CH3CHCH adsorbed on Al-terminated RuAl(100) was studied in rev-vdW-DF2, where its minimum adsorbate–surface C–Al distance equals 1.99 Å, its maximum C-H bond length within the adsorbate equals 1.11 Å and its maximum C-C bond length within the adsorbate equals 1.50 Å.